First-principles data

Within ωB97M-V//ωB97X-D3(BJ), gaseous Al(C5Me5) (name: (pentamethylcyclopentadienyl)aluminium) (remark: not checked against measurements) is found to have a VIE of 7.44 eV and an adiabatic ionization energy of 7.13 eV.
Within r2SCAN+rVV10, the band of the O-H stretch of hydrogen-bonded OH bonded to two Al (the 4th highest in wavenumber of 4 such; one mode per cell) at the reacting site before the step O-H* + O-MoF5* → (O)2MoF4* + HF (earlier: MoF6 binds at O-H and loses F as HF) on hydroxyl-covered (0001) face of alpha-Al2O3 with 15.3 bridged OH groups/nm² (1.4 nm² supercell) (remark: not checked against measurements) is found to have an integrated IR absorption intensity per cell, polarised along the surface normal of 0.2 km/mol.
Within HSE06-D3(BJ)//r2SCAN+rVV10, the reaction [C6H5N]H* + MoO2Cl2 → [C6H5N]MoO2Cl* + HCl at a full inhibitor layer of aniline (bound by aniline → C6H6N* + H*; 1.4 per nm²), less one molecule per cell, on SiO2 (amorphous, dried, strained exposed Si, 1.4 free OH/nm²) (1.45 nm² surface unit cell) (remark: not checked against measurements; one patch of a glass that a learned potential made; the slab has a lower form) is found to have an apparent activation energy relative to the separated reactants of 0.52 eV, a ΔE_rxn (separated reactants → adsorbed products) of -0.14 eV and an E(separated products) − E(separated reactants) of 0.32 eV.
the dissociation of adsorbed MoO(NH)(OH)Cl2 into adsorbed Mo(NH)(OH)Cl2 and O on Mo/N-terminated β-Mo2N(001) was studied in harmonic transition-state theory on rev-vdW-DF2 (remark: this method missed its lab check on barriers; the program warned about an electronic state), where its log10 of the backward rate constant in site⁻¹ s⁻¹ at 300 °C and unit coverages equals -0.3.
An In atom (bonded to 4 O at 2.05 to 2.11 Å) in low-density amorphous structure of InGaZnO4 at 5.53 grams per cubic centimetre (quenched structure 3, no defects) was studied in HSE06 on r2SCAN geometries (remark: such values missed their lab check, which had only other elements; a learned potential made the glass), where its ¹¹⁵In quadrupolar coupling constant C_Q equals -148 MHz.
Within RPBE on rescaled rev-vdW-DF2 geometries, Hf in place of one Rh atom 2.2 Å below the stepped Rh(211) surface (remark: the same calculation in rev-vdW-DF2 missed its lab check on pure metals) is found to have a formation energy of substitutional Hf on the Rh site (referenced to the elemental solids) of -2.75 eV and an energy of segregation from the corresponding site 4.5 Å deep to this site (negative if favorable) of -0.55 eV.
an Na atom dissolved interstitially in amorphous Ta36Si14N50 (relaxation started from the biggest holes in the network, averaged over sites) was studied in PBEsol on r2SCAN geometries (remark: the same calculation in r2SCAN missed its lab check; a learned potential made the glass; the glass settled further at some sites; other atoms move most in some hops; single hops understate the barrier to diffusion), where its minimum single-hop barrier equals 2.26 eV and its E_sol at the TS of the minimum-barrier hop (vs. bulk Na) equals 2.01 eV.
H substituting for N at the 180° domain wall on (11-20) in wurtzite AlN (armchair-type inversion boundary, defect charge +2, wall area per defect 107 Å²) was studied in PBEsol on r2SCAN+rVV10 geometries (remark: not checked against measurements; uncorrected for its images' field, which can attract the wall), where its binding energy between defect and domain wall, Eb > 0 for attraction equals 0.372 eV and its magnitude of ΔE between the domains on either side of the wall equals 0.000 eV.
gaseous Rh(OH) (name: hydroxorhodium) was studied in CCSD(T)//ωB97X-D3(BJ) (remark: not checked against measurements; not a one-electron transition, so may not be a spectrum's first strong band), where its vertical EA equals 1.07 eV.
the aqueous oxidation of the Si-Si bond of Si(GeH3)2(OH)-SiH3 (a cluster model of SiGe) by peracetic acid (3 additional explicit water molecules, 1 M etchant, stepwise oxidation) was studied in ωB97M-V/C-PCM//B3LYP-D4 (remark: this method missed its lab check), where its Gibbs free energy barrier at 25 °C (largest rise from the reactants or any preceding minimum) equals 102.3 kJ/mol and its log10 of the per-bond transition state theory rate in s⁻¹ at 25 °C in 1 M etchant equals -5.1.
A free-standing 1.89 nm thick (111) film of Al3Sc (space group Pm-3m) (8 atomic layers, with 3.5 H atoms/nm² adsorbed in an ordered layer on the top face) was studied in RPBE on rescaled r2SCAN geometries, where its DOS(EF) normalised by the number of atoms in the conductor equals 0.336 states/(eV atom).
A C atom (bonded to 2 H and 2 C; one of 2 alike) of intact adsorbed butanal on (110) surface of molybdenum with a 2×1 superstructure of oxygen in threefold hollows at half-monolayer coverage (coverage = 0.89/nm2) was studied in RPBE ΔSCF on r2SCAN+rVV10 geometries (remark: its lab check passed, but had no case like this), where its carbon 1s electron binding energy below the Fermi level after calibration against a single experimental peak equals 284.45 eV.
the adsorbed CH2NH species on the N-terminated (10-11) facet of ε-phase TaN was studied in rev-vdW-DF2 (remark: this method missed its lab check), where its chemisorption or physisorption energy (negative if bound) equals -3.33 eV and its formation energy (gas-phase references: CH4, NH3, H2) equals -0.93 eV.
AlN (wurtzite), Ca content 4.17% and Ti content 4.17% of cation sites (stress-free, Al44Ca2Ti2N48 SQS supercell, one configuration, monodomain) was studied in HSE06 (remark: not checked against measurements), where its elastic modulus C11 equals 372 GPa, its elastic modulus C12 equals 141 GPa, its elastic modulus C13 equals 116 GPa, its elastic modulus C33 equals 333 GPa and its elastic modulus C44 equals 113 GPa.
Within r2SCAN, S solute at a Σ27 [1-10](115) symmetric tilt GB in FCC Cu (replacing copper 1.4 Å from the grain-boundary plane, one solute atom for every 1.00 nm²) (remark: this method missed its lab check) is found to have a dopant or impurity segregation energy, bulk Cu substitutional site as zero (negative if trapped) of -0.35 eV.
Within transition-state theory on r2SCAN+rVV10, the reaction HfCp2Cl2 → Hf(C5H5)2Cl* + Cl* (HfCp2Cl2 = dichlorobis(cyclopentadienyl)hafnium) at a full inhibitor layer of bis(dimethylamino)dimethylsilane (bound by SiMe2(NMe2)2 → SiC4H12N* + C2H6N*; 1.3 per nm²) on clean (110) surface of tungsten (1.48 nm² periodic slab, gas held at 10 Pa) (remark: not checked against measurements; its electronic state is in doubt; the inhibitors move aside, over an unknown barrier; with estimated vibrations) is found to have a log10 A (s⁻¹), reaction from the adsorbed state, 250 °C of 12.0 and a base-10 logarithm of the unimolecular rate constant from the adsorbed state in s⁻¹ at 250 °C of -0.8.
Within HSE06, Cl_O in amorphous In-Ga-Zn-O (In:Ga:Zn = 1:3:6) (on O site, pre-defect bond distances to Ga/Zn/Zn = 1.82/1.87/1.94 Å) (remark: a learned potential made the glass; not checked against measurements; one site in one model) is found to have a reaction energy Er for occupying the vacant O site from ½Cl2 (charge state going from 0 to +1, electron chemical potential at the CBM, negative if downhill) of -0.84 eV and a reaction energy Er for occupying the vacant O site from ½Cl2 (charge state going from +2 to +1, electron chemical potential at the CBM, negative if downhill) of -1.99 eV.
AlCpI2 adsorbed on Al/Co-terminated CoAl(110) was studied in rev-vdW-DF2 (remark: this method missed its lab check on binding energies; a bond is so stretched that an adsorbate may be little more than its pieces; close to its periodic image, so may depend on the cell's size), where its ΔG_ads (harmonic approximation, 200 °C, 10 Pa) equals -2.68 eV, its ΔG_ads (harmonic approximation, 300 °C, 10 Pa) equals -2.36 eV and its ΔG_ads (harmonic approximation, 400 °C, 10 Pa) equals -2.04 eV.
the reaction SiI3N(C(CH3)(NCH3))(CH3)* → Me-amd* + SiI3* on Sc/Si-terminated ScSi(010) (axes c < a < b) (Me-amd: N,N'-dimethylacetamidinate) was studied in harmonic transition-state theory on rev-vdW-DF2 (remark: this method missed its lab check on barriers; the program warned about an electronic state; it probably has a faster way to split; only an estimate, as no saddle converged; a reactant or product has no intact minimum), where its log10 of the backward rate constant in site⁻¹ s⁻¹ at 300 °C and unit coverages equals -15.7.
the anatase polymorph of TiO2 with 1 Ti-site vacancy and substitution of 4 O by F per 16 formula units (minimum-energy configuration among those examined, at zero applied stress) was studied in HSE06 on r2SCAN+rVV10 geometries (remark: the same calculation in r2SCAN+rVV10 missed its lab check; these methods wrongly put other TiO2 phases below rutile), where its total energy with respect to the rutile phase equals -64.4 meV per formula unit.
the reaction of [WO2(HPO4)(OH)2(H2O)]²⁻ with H3PO4 in water to give [WO2(HPO4)(H2PO4)(OH)(H2O)]²⁻ and H2O (ligand, in any protonation state: phosphate) was studied in ωB97M-V/SMD//B3LYP-D4 with 12 explicit outer waters plus a DLPNO-CCSD(T) correction found without them (remark: not checked against measurements, and ωB97M-V/SMD's mean absolute error on binding constants is 1.8 log units), where its log K at 25 °C equals 3.7.
Gold on the zinc site (Au_Zn) in wurtzite zinc oxide (space group #186) (charge -1, atom: O with 3 Zn at 1.90 to 1.91 Å, 2.7 Å from the defect) was studied in r2SCAN ΔSCF (remark: such values missed their lab check), where its binding-energy shift of the O 1s photoemission peak from its position in the defect-free material equals -1.32 eV, its O 1s initial-state CLS vs. defect-free bulk equals -1.21 eV and its final-state term of the O 1s CLS (referenced to the defect-free bulk) equals -0.11 eV.
Within PBE0-D3(BJ)//ωB97X-D3(BJ), Cl⁻ production by DEA to gas-phase AlFCl2 with AlFCl as the neutral fragment (remark: not checked against measurements) is found to have a 0 K thermochemical limit for the reaction of 1.31 eV.
A Zn atom (bonded to 4 O at 1.94 to 2.04 Å) in amorphous Ga-Zn-O with Ga:Zn = 5:1 (quenched structure 2, no defects) was studied in LAK on r2SCAN geometries (remark: such values missed their lab check; a learned potential made the glass), where its nuclear quadrupole coupling constant C_Q of ⁶⁷Zn equals -16.5 MHz.
Within r2SCAN, the recoil ejection of H from the surface of structurally reorganized variant of NH2- and NH-bearing amorphous Si3N4 (outermost H atom with 1 H-N bond to the surface, recoil along the outward surface normal, 1.16 nm² cell, 0 K) (remark: a learned potential made the glass) is found to have a H–N bond length to the surface before the recoil of 1.01 Å, a Bader charge on the kicked H atom before the kick of 0.44 e and an average Bader charge on the bonded N neighbours prior to recoil of -1.63 e.
Within r2SCAN, the (22-43) twinning boundary in the WC-type phase of WC is found to have a r_max of interstitial sites (site centre to nearest nucleus) of 2.04 Å.
Within HISS, the carbon interstitial (C_i) in the vicinity of the SiO2–4H-SiC(11-20) interface (in amorphous SiO2, 4.7 Å from interface 1, coordinated by 2 O and 1 Si in charge state +2 and by 1 O and 2 Si in charge state -2) (remark: one site in one model; a metastable level in HSE06; includes a wider rearrangement of the stack; the defect moves or rebonds away from this site; not converged with the cell's size; the same calculation in HSE06 missed its lab check) is found to have an Et − Ev (+2/+1), 4H-SiC of 2.59 eV and an Et − Ev (+1/0), 4H-SiC of 1.05 eV.
The reaction Zr-O + H2O → Zr-OH + H-O of one molecule with one Zr-O bond in ZrSiO4 in non-crystalline form (one scissile bond of 2.09 Å selected for a low-lying transition state, with 5 O around the target Zr and 3 Zr around the leaving O, whose other bonds are at 98° and 149° to it) was studied in transition-state theory on r2SCAN+rVV10 (remark: not checked against measurements; a learned potential made the glass; other bonds change too; the search is unsure in glasses with a metal; the attacked bond doesn't fully break; no tunnelling or back reaction), where its intrinsic rate constant at 400 °C with the molecule in place at the bond (log10 of the value in s⁻¹) equals 10.9, its common logarithm of the rate per bond in s⁻¹ at sorption equilibrium with 1 bar of gas at 400 °C equals 10.9, its intrinsic rate constant at 900 °C with the molecule in place at the bond (log10 of the value in s⁻¹) equals 11.9 and its common logarithm of the rate per bond in s⁻¹ at sorption equilibrium with 1 bar of gas at 900 °C equals 9.0.
the gas-phase dissociative ionization e⁻ + In(MeCp)Me2 → InMe2 + MeCp⁺ + 2 e⁻ was studied in PBE0-D3(BJ)//ωB97X-D3(BJ) (remark: not checked against measurements; a ground state's spin is unsure), where its 0 K thermochemical limit for the reaction equals 10.33 eV.
Within B2GP-PLYP-D3(BJ)//ωB97X-D3(BJ), the gas-phase dissociative ionization e⁻ + B(OEt)3 → B(OEt)2⁺ + OEt + 2 e⁻ (remark: not checked against measurements; a structure keeps a stray imaginary mode) is found to have a 0 K thermochemical limit for the reaction of 11.37 eV.
The 11 non-hydroxyl O atoms (those within 4 Å of the defect) at interstitial H (charge +1; as a hydroxyl; nearest metals In at 2.4 Å, In at 2.7 Å, In at 2.8 Å, In at 2.9 Å and In at 3.3 Å) in amorphous In-Zn oxide (In:Zn = 2:1) was studied in r2SCAN (remark: not checked against measurements; a learned potential made the glass; without the cell's charged background, about 0.2 eV higher per unit of positive charge), where its initial-state contribution to the mean oxygen 1s binding-energy shift from the same atoms in the absence of the defect equals 0.09 eV.
Within r2SCAN-D4//ωB97X-D3(BJ), the gas-phase dissociative ionization e⁻ + Htfac → CF3C(OH)CHCO⁺ + CH3 + 2 e⁻ (parent molecule: trifluoroacetylacetone (enol)) is found to have a 0 K thermochemical limit for the reaction of 10.54 eV.